Calculated properties

At the MN12-SX level, orthorhombic GeSiO4 (Cmmm) (under biaxial strain of +0.8% in the (010) plane) shows a computed smallest valence-to-conduction band gap at the same k-point of 5.003 eV.
At the r²SCAN+D3(BJ) level, tetragonal YScCu (P4/nmm) shows a cell volume per atom of 22.2 Å^3/atom.
At the r2SCAN level, trigonal Pd2NiSi6 (P-3m1) shows an average DOS within approximately ±0.2 eV of the Fermi level of 0.308 states/eV per atom.
According to rev-vdW-DF2, rhombohedral PtS2 (R-3m) (under biaxial strain of -1.2% in the (0001) plane) has a strain energy per atom of 3.652 meV/atom and a half-trace of the in-plane stress tensor (compression negative) of -2.472 GPa.
At the PET-OMat-S (machine-learned potential) level, TiNbMo6 (P4/mmm) shows a modulus of rigidity (Hill average) of 77.28 GPa, an isotropic Young's modulus in the Voigt–Reuss–Hill (VRH) scheme of 207.8 GPa, an elastic tensor component C11 of 321.3 GPa, an elastic tensor component C12 of 194.7 GPa, an elastic tensor component C13 of 151.4 GPa and an elastic tensor component C33 of 365.8 GPa.
At the HSE06 level, cubic ScTiAl4 (F-43m) (fixed ScHfAl4 cell) shows a computed band gap of 0.00 eV.
According to HSE06, orthorhombic Cd2STe (Pmn2_1) (1 GPa) has a computed band gap of 1.25 eV.
According to PBEsol, monoclinic Cu2Fe2Te3S (C2) (remark: not the ground state; doubtful: the cells may differ in a second way, such as a distortion that only some of them made, so their differences needn't come from the stated change; without LO-TO splitting) has a highest optical phonon frequency at Γ of 428 cm^-1.
According to LDA, HfMoS3Te (P3m1) (+1.6% biaxial strain in the (0001) plane) has a cell volume per atom of 20.6 Å^3/atom.
At the BEEF-vdW level, monoclinic Ac2Lu2Te5S (Cm) shows a computed band gap of 0.34 eV.
At the HSE06 level, orthorhombic Cu2GeS2Te (Imm2) (-2% uniaxial strain parallel to [010]) shows a cell volume per atom of 21.1 Å^3/atom.
At the HSE06 level, trigonal Ni2Ga2Al (P-3m1) (under biaxial strain of -0.5% in the (0001) plane) shows a computed band gap of 0.00 eV.